With M11, we obtain for Rb4HCl3 [Cmmm] (pressurized to 6 GPa) a calculated minimum direct band gap of 9.659 eV. Calculations on Hf2TaVS4Se4 [C2/m] with r2SCAN+rVV10 yield a density of states within about 0.4 eV of the Fermi energy of 0.243 states/eV per atom, a spin polarization near EF of 71.92 % and a maximum local spin moment of 1.796 Bohr magnetons. With HSE06+BSE, we obtain for 1:2 ordered perovskite Ba3CaTa2O9 a binding energy of the lowest zero-momentum exciton of 0.658 eV and an index of refraction at 589 nm (excitons included) of 2.186. With revM11, we obtain for isokite (CaMgPO4F) (shear strain of +1.12% between the [100] and [010] directions) a calculated minimum direct band gap of 13.54 eV. With DFT-r2SCAN, we obtain for A15 Ta3Au (+0.5% (001) biaxial strain) a minimum optical phonon frequency ω_min at the Γ point (imaginary modes negative) of 74.08 1/cm. Calculations on BaCu2HfTe4 (barium copper hafnium telluride) [I222] with DFT-r2SCAN yield an average electron effective mass of 0.50 m₀. Calculations on GdAuZn2Ga intermetallic [I-4m2] with DFT-r2SCAN yield a minimum optical phonon frequency ω_min at the Γ point (imaginary modes negative) of 50.51 1/cm. Calculations on Rh2ZnIn intermetallic [P4/mmm] with BEEF-vdW yield an average volume per atom of 16 Å3/atom. With PET-MAD-S 1.6 (machine-learned potential), we obtain for Fr2MgTe2 (francium magnesium telluride) [Ibam] a minimum optical phonon frequency ω_min at the Γ point (imaginary modes negative) of 29.22 1/cm. Calculations on NaCd2InSe3S [Cm] with MACE-MPA-0+D3(BJ) (machine-learned potential) yield a ΔHf of -0.7 eV per atom. With DFT-r2SCAN, we obtain for Ga3B2As5 [R3m] an average volume per atom of 19 Å3/atom. Calculations on ScCu4In intermetallic [F-43m] with DFT-HSE06 yield an average volume per atom of 15 Å3/atom. Calculations on W3Rh5 intermetallic [Amm2] with rVV10 yield a calculated energy gap of 0.0 eV. Calculations on K2H2S [I4/mmm] with DFT (LDA) yield a ΔHf of -0.8 eV per atom. With TM, we obtain for Mg2NiAg3 [R-3m] a density of states within about 0.2 eV of the Fermi energy of 0.450 states/eV per atom. With DFT-r2SCAN, we obtain for Mg2CdZn2O5 (magnesium cadmium zinc oxide) [R-3m] (+1.5% uniaxial deformation along [1-100]) (remark: doubtful: the result may have an error that comes from the set-up or the analysis) a lattice thermal conductivity (κxx + κyy + κzz)/3 at 300 K of 6.065 W/mK, a κph(300 K) perpendicular to the c axis of 6.840 W/mK, a c-axis lattice thermal conductivity at 300 K of 4.514 W/mK and an isotopically pure lattice thermal conductivity κ_pure at 300 K, averaged over x, y and z of 6.160 W/mK.